DFT results

According to PBEsol, α-cristobalite silica [#92] has a total-energy difference E − E_C2/c of -19.05 meV per atom.